{"compound": "Ga8Sr3", "space_group": "P-1", "system": "neutral Vac_Sr (14-fold site), 44-atom supercell, Ga-rich conditions", "method": "r2SCAN+SOC", "remark": "doubtful: it includes the strain energy of another functional's geometry", "E_form [eV]": 1.2}
{"compound": "AgPdLaCa", "space_group": "Pm", "method": "r2SCAN meta-GGA", "density of states within about 0.4 eV of the Fermi energy [states/eV per atom]": 0.671, "Hill-averaged shear modulus GH [GPa]": 18.89, "E_Hill [GPa]": 50.71, "Poisson's ratio (Voigt–Reuss–Hill average)": 0.342, "polycrystalline longitudinal sound velocity [km/s]": 3.548, "S-wave velocity of the polycrystalline material [km/s]": 1.737}
{"compound": "RbNa2Bi", "space_group": "Pmmn", "system": "(100) surface, 10.9 Å film", "method": "HISS", "calculated band gap [eV]": 0.6}
{"compound": "Al2Cu2Ni", "system": "(010) surface slab, ~7 Å slab cut parallel to {001} of the tetragonal parent structure, with In occupying the outermost Al sites", "method": "r2SCAN meta-GGA", "remark": "doubtful", "density of states within about 0.2 eV of the Fermi energy [states/eV per atom]": 0.406}
{"compound": "Ni4W3MoV8", "space_group": "I4/mmm", "method": "HSE12", "calculated band gap [eV]": 0.0}
{"compound": "rock-salt magnesium selenide", "method": "DFT-LDA", "absorption edge at α = 10 μm⁻¹ [eV]": 3.455, "589 nm reflectivity [%]": 24.67, "RI at 589 nm": 2.974, "k (589 nm)": 0.004, "RI at 193 nm": 2.410, "k (193 nm)": 2.085, "expt.": "refractive index = 2.44 (rock salt, at 589 nm)"}
{"compound": "Ni5FeMn4", "space_group": "C2/m", "system": "(1 1 0) facet, 7.7 Å thick film", "method": "DFT-LDA", "magnetic moment per atom [Bohr magnetons per atom]": 2.1}
{"compound": "CoSb2O3Br2", "space_group": "P-1", "system": "sheet, 2 layers", "method": "HSE06 hybrid DFT", "remark": "not the ground state", "calculated band gap [eV]": 3.4}
{"compound": "Ga2ZnGeO6", "space_group": "P-3m1", "system": "neutral Ge_Ga, 40-atom cell, chemical potentials of the pure elements", "method": "MACE-MPA-0 (machine-learned potential)", "E_form [eV]": 0.9}
{"compound": "In4MnMgSe5S3", "space_group": "P1", "method": "DFT (PBEsol)", "atomic volume [Å³/atom]": 24}
{"compound": "Ga4Ni3Sr3", "space_group": "R3m", "method": "vdW-DF2", "remark": "doubtful: it includes the strain energy of another functional's geometry", "formation energy from the elements [eV atom⁻¹]": -0.4}
{"compound": "Rh3Ru", "space_group": "I4/mmm", "system": "(1 0 0) facet, 7.5 Å thick film", "method": "PET-OMAD-S (machine-learned potential)", "surface energy per unit area [J m-2]": 2.7}
{"compound": "RbO4I", "space_group": "I4_1/a", "method": "r2SCAN meta-GGA", "remark": "doubtful: two programs disagree under PBEsol", "calculated band gap [eV]": 3.3}
{"compound": "Ti3TaC4", "space_group": "Pm-3m", "system": "neutral Vac_Ta, 32-atom supercell", "method": "rMS-RPBEl", "density of states within about 0.4 eV of the Fermi energy [states/eV per atom]": 0.230}
{"compound": "NiSrGe2", "space_group": "P2/m", "method": "HSE06 hybrid DFT", "density of states within about 0.4 eV of the Fermi energy [states/eV per atom]": 0.360}
{"compound": "AuZnGe", "space_group": "F-43m", "system": "(110) surface, 10.7 Å film", "method": "HSE06 hybrid DFT", "remark": "doubtful: it includes the strain energy of another functional's geometry", "surface energy per unit area [J m-2]": 0.8}
{"compound": "PbSr4S5", "space_group": "I4/mmm", "method": "PET-MAD-S 1.6 (machine-learned potential)", "formation energy from the elements [eV atom⁻¹]": -2.2}
{"compound": "SnTe2", "space_group": "P63mc", "system": "Al substituting for Sn, 1 in 8", "method": "r2SCAN+SOC", "remark": "doubtful: it includes the strain energy of another functional's geometry", "substitution energy E_sub [eV]": -0.4}
{"compound": "K2CaMgAs2", "space_group": "P-4m2", "system": "Si substituting for As, 1 in 8", "method": "PBEsol+D3", "remark": "doubtful", "calculated widest gap in the density of states around EF [eV]": 0.541}
{"compound": "Zn8Ir", "space_group": "I4/mmm", "system": "(1 0 0) facet, 12.2 Å thick film", "method": "r2SCAN meta-GGA", "remark": "doubtful", "density of states within about 0.2 eV of the Fermi energy [states/eV per atom]": 0.328}
{"compound": "FeTi6Ge2", "space_group": "P-62m", "system": "neutral Vac_Ge, 27-atom supercell", "method": "r2SCAN meta-GGA", "density of states within about 0.4 eV of the Fermi energy [states/eV per atom]": 1.057}
{"compound": "Nb4AlC2As", "space_group": "P-6m2", "system": "neutral Al interstitial, 32-atom cell", "method": "SG4", "density of states within about 0.4 eV of the Fermi energy [states/eV per atom]": 0.387}
{"compound": "Al3Cu2Ir", "space_group": "P4/mmm", "system": "neutral N_i, 24-atom supercell", "method": "rVV10", "density of states within about 0.4 eV of the Fermi energy [states/eV per atom]": 0.285}
{"compound": "B2CS", "space_group": "I-42d", "method": "HSEsol", "calculated band gap [eV]": 2.1}
{"compound": "C40 tungsten disilicide", "system": "Fe_W, 1 out of 9", "method": "PET-OMat-S (machine-learned potential)", "substitution energy E_sub [eV]": 0.7}
{"compound": "AuAsTe4", "space_group": "C2/m", "system": "(0 1 0) facet, 4.2 Å thick film", "method": "r2SCAN+SOC", "remark": "doubtful: it includes the strain energy of another functional's geometry", "surface energy per unit area [J m-2]": 0.2}
{"compound": "Na2KCsTe2", "space_group": "C2/m", "system": "Hg_Na, 1 out of 8", "method": "N12", "remark": "doubtful: the moment doesn't fit the electron count, so bands are partly filled on this k-mesh", "M_tot per cell [μ_B]": 0.555, "maximum local spin moment [μ_B]": 0.093}
{"compound": "Ag3CuPd6Sr2", "space_group": "P-6m2", "method": "MACE-MPA-0 (machine-learned potential)", "Hill-averaged shear modulus GH [GPa]": 39.43, "E_Hill [GPa]": 102.1, "maximum zone-centre phonon frequency ω_max of the modelled cell [cm-1]": 223.8, "E_mix (ref. SrPd3Cu2 and SrPd3Ag2, both P6/mmm) [meV atom⁻¹]": 10.16, "Poisson's ratio (Voigt–Reuss–Hill average)": 0.295, "polycrystalline longitudinal sound velocity [km/s]": 4.018}
{"compound": "Pt3Rb2S4", "space_group": "Fmmm", "system": "Bi_S, 1 out of 16", "method": "AM05", "remark": "doubtful: it includes the strain energy of another functional's geometry", "substitution energy E_sub [eV]": 1.9}
{"compound": "Rh5Fe4Mg", "space_group": "P4/mmm", "method": "r2SCAN meta-GGA", "S-wave velocity of the polycrystalline material [km/s]": 3.250, "ΘD (elastic) [K]": 450.6}
{"compound": "Ge4RuP4", "space_group": "P1", "method": "r2SCAN meta-GGA", "atomic volume [Å³/atom]": 18}
{"compound": "AlCuZr", "space_group": "P-6m2", "system": "(11-20) facet, 6.3 Å thick film", "method": "HSE06 hybrid DFT", "remark": "doubtful: it includes the strain energy of another functional's geometry", "surface energy per unit area [J m-2]": 1.9}